Computed values

one Sb atom on free-standing monolayer 1T-HfSe2 with two Se vacancies, one in each face and as close as they can be (where it lands, in a periodic sheet of 46 atoms) was studied in r2SCAN+rVV10 (remark: the spin state depends on the k-mesh), where its highest occupied level relative to vacuum on the atom side equals -5.05 eV and its LUMO energy relative to the vacuum level on the atom's side equals -4.90 eV.
gaseous SiFClBr (name: bromochlorofluorosilyl radical) was studied in ωB97M-V//ωB97X-D3(BJ), where its Si 3p AO contribution to the ionized MO (vertical ionization) equals 30 %, its Si 3s AO contribution to the ionized MO (vertical ionization) equals 28 %, its Br 4p AO contribution to the ionized MO (vertical ionization) equals 18 %, its Cl 3p AO contribution to the ionized MO (vertical ionization) equals 14 %, its F 2p AO contribution to the ionized MO (vertical ionization) equals 6 % and its portion of the vertically ionised orbital falling outside the shells occupied in the free atoms equals 5 %.
gaseous SrMe2⁺ (doublet, cation of: dimethylstrontium) was studied in ωB97X-D3(BJ), where its Sr Hirshfeld charge equals 1.15 e, its least positive q<sub>Hirshfeld</sub> on one Me ligand equals -0.34 e, its Hirshfeld charge per methyl ligand (most positive value) equals 0.19 e, its spin population (Hirshfeld) of the strontium atom equals 0.10, its lowest net spin N<sub>α</sub> − N<sub>β</sub> on one Me ligand (Hirshfeld partitioning) equals 0.02 and its max Hirshfeld ρ<sub>spin</sub> on one CH₃ ligand equals 0.88.
Within r2SCAN+rVV10//rev-vdW-DF2, the reaction HN(CH3)2* → N(CH3)2* + H* on Si-terminated CoSi2(111) (remark: the same calculation in rev-vdW-DF2 missed its lab check) is found to have a forward barrier E<sub>a</sub>,fwd, referenced to the adsorbed reactant of 0.99 eV and a transition-state level on the energy profile, with the gas-phase reactant as zero of -0.45 eV.
the gas-phase dissociative electron attachment e⁻ + ZnEt(iPr) → Zn(iPr) + C2H5⁻ was studied in B2GP-PLYP-D3(BJ)//ωB97X-D3(BJ) (remark: not checked against measurements), where its thermochemical reaction threshold ΔE(0 K) equals 2.99 eV.
Within ωB97M-V//r2SCAN+rVV10, a full inhibitor layer of pyridine (bound by pyridine + H* → C5H6N*) on amorphous WO<sub>3</sub> with 4.1 OH/nm² (model of the native oxide on W) (1.46 nm² surface unit cell, packing density 1.4 molecules/nm²) (remark: r2SCAN+rVV10 missed its lab check on layers' densities and losses; one more molecule would fit; one patch of a glass that a learned potential made; this layer may not form) is found to have an average energy change of the reaction per molecule of -1.15 eV and an energy change on re-adsorption of the most loosely bound inhibitor molecule of -0.99 eV.
Within r2SCAN-D4/SMD//B3LYP-D4, the aqueous cleavage of the Si-N bond of Si(OH)3-NH2 (a cluster model of silicon nitride) by F⁻ (3 further explicit waters, etchant at 1 mol/L, associative path) (remark: this method missed its lab check) is found to have a Gibbs free energy of the third intermediate (adduct) relative to the separated reactants at 25 °C of -0.3 kJ/mol, a Gibbs free energy of the fourth transition state (Si-N bond cleavage) relative to the separated reactants at 25 °C of 8.6 kJ/mol and a product-complex free energy at 25 °C, referenced to the free reactants of -32.2 kJ/mol.
the gas-phase dissociation AlEtCl⁺ → AlEt⁺ + Cl was studied in ωB97M-V//ωB97X-D3(BJ) (remark: not checked against measurements), where its dissociation energy (T = 0 K) equals 4.27 eV.
the acid hydrolysis of the Si–C bond in Si(OH)<sub>3</sub>-CH<sub>2</sub>SiH<sub>3</sub> (a cluster model of SiC or SiCO) by H<sub>3</sub>O⁺ in aqueous solution (no further explicit waters, etchant at 1 mol/L, direct path with no adduct) was studied in LC-ωPBE-D3(BJ)/SMD//B3LYP-D4 (remark: this method missed its lab check; with so few waters the separated reactants lie too high, so the etchant seems too reactive), where its ΔG of the reactant complex vs. separated reactants (25 °C) equals -7.9 kJ/mol, its free energy ΔG at 25 °C of the first activated complex, for transfer of H, taking the separated reactants as zero equals 114.2 kJ/mol, its G(intermediate) − G(separated reactants) with the bond still intact at 25 °C equals 82.4 kJ/mol, its Gibbs energy of the second transition state relative to the separated reactants (Si-O forms and Si-C breaks, 25 °C) equals 93.9 kJ/mol and its product-complex free energy at 25 °C, referenced to the free reactants equals -28.4 kJ/mol.
Within HISS, O_As near the Al<sub>2</sub>O<sub>3</sub>/As-terminated In<sub>0.5</sub>Ga<sub>0.5</sub>As(001) interface (4.4 Å into the In<sub>0.5</sub>Ga<sub>0.5</sub>As from its upper (001) interface with Al<sub>2</sub>O<sub>3</sub>, arsenic-terminated (interface 1)) (remark: one site in one model; includes a wider rearrangement of the stack; the same calculation in HSE06 missed its lab check) is found to have a +1/-1 trap level above the In<sub>0.5</sub>Ga<sub>0.5</sub>As valence band edge of 0.60 eV.
An O atom (bonded to 2 In and 2 Ga; 3.30 Å from the defect) at an O vacancy holding one H (charge +1; as H on metal; the missing O was bonded to 1 In, 1 Ga and 2 Zn; nearest metals Ga at 2.0 Å, Zn at 2.2 Å, Zn at 2.4 Å, In at 3.0 Å and Ga at 3.1 Å) in non-crystalline InGaZnO<sub>4</sub> was studied in LAK on r2SCAN geometries (remark: such values missed their lab check; a learned potential made the glass; the sign means little, as η is near 1), where its ¹⁷O NMR quadrupolar coupling parameter C_Q equals 2.93 MHz.
Within DFT-r2SCAN, an O atom (bonded to 1 In, 2 Ga and 1 Zn; 2.80 Å from the defect) at interstitial H (charge +1; as a hydroxyl; nearest metals Zn at 2.4 Å, Zn at 2.5 Å, Ga at 2.6 Å, Zn at 2.7 Å and In at 2.7 Å) in amorphous In-Ga-Zn oxide (In:Ga:Zn = 1:3:2) (remark: not checked against measurements; a learned potential made the glass; without the cell's charged background, about 0.2 eV higher per unit of positive charge; with the core hole its sign may differ) is found to have an initial-state O 1s binding energy relative to the average for oxygen in the defect-free film of 0.28 eV and an O 1s BE shift (initial state only, same atom, defective minus pristine) of 0.06 eV.
Within r2SCAN ΔSCF on r2SCAN+rVV10 geometries, a Cl atom (bonded to 3 In of the surface) of the adsorbed product of the step MoO2Cl2 → MoO2Cl* + Cl* on In<sub>2</sub>O<sub>3</sub>(111) (bixbyite, clean surface) (at a coverage of 0.56/nm²) (remark: its lab check passed, but had no case like this; the product may have lower forms) is found to have a Cl 2p3/2 core ionization energy (relative to the vacuum level of the surface with no adsorbate, calibrated using one experimental peak) of 204.54 eV.
Within PBEsol on r2SCAN+rVV10 geometries, a ferroelectric Pca2_1 Hf<sub>0.5</sub>Zr<sub>0.5</sub>O<sub>2</sub>(001) film sandwiched between W(110) electrodes under short-circuit conditions (film: ordered alloy of 8 cation planes, electrodes: bcc W strained to the film, interfaces: abrupt, single domain, P reference: cubic fluorite, added O at top interface: 1/6 per outermost cation, P direction: away from top interface) (remark: not checked against measurements) is found to have a top-interface n-type SBH change from its stoichiometric value of -0.02 eV.
the gas-phase dissociative electron attachment e⁻ + i-Si4H10 → SiH(SiH3)2 + SiH3⁻ was studied in CCSD(T)//ωB97X-D3(BJ) (remark: not checked against measurements), where its thermochemical reaction threshold ΔE(0 K) equals 1.77 eV.
Sn replacing Au at the peak of the γ-surface path for a 1/6[11-2] displacement on (111) in Au [Fm-3m] was studied in DFT-r2SCAN (remark: not checked against measurements), where its segregation energy at the site closest to the fault plane (negative = bound) equals -0.086 eV and its change in fault energy per 1% of sites, estimated for a dilute random solid solution equals -2.5 mJ/m².